First-principles data

| crystal | space group | case | functional | remark | result | lab value |
|---|---|---|---|---|---|---|
| Cs₂NaAlH₆ (cesium sodium aluminum hydride) | #225 | - | PBEsol+D3(BJ) | - | E_form -0.35 eV per atom | - |
| As1 Cu1 Si1 Zr1 (100) | #129 | 3.6 Å film | PBE | doubtful: it includes the strain energy of another functional's geometry | surface formation energy 1.43 J/m^2 | - |
| Ba1 O6 Sn1 Sr1 Ti1 | #82 | - | SevenNet-l3i5 (machine-learned potential) | - | mean atomic volume 13.5 Å³/atom | - |
| Hf3ZrC2N2 | I4/mmm | neutral Zr vacancy, 32-atom cell, from the pure elements | r2SCAN | - | formation enthalpy 4.46 eV | - |
| cadmium sulfide (101̄0) | #186 | 7.3 Å film | WC | - | electron affinity 4.53 eV | CdS (wurtzite, P63mc): electron affinity = 4.73 eV |
| SiSSe | - | Bi substituting for Se in a sheet, 1 in 12 | PBE | - | maximum spin magnetic moment on a single atom 0.160 μB | - |
| YScTa₂O₈ (yttrium scandium tantalum oxide) | #3 | - | HSE06 | - | calculated largest energy gap near the Fermi level 5.810 eV; calculated energy separation between the highest filled and lowest empty states 5.810 eV | - |
| Al1 As1 In5 N1 Sb4 | #6 | - | PBE+D3 | - | mean atomic volume 29.7 Å³/atom | - |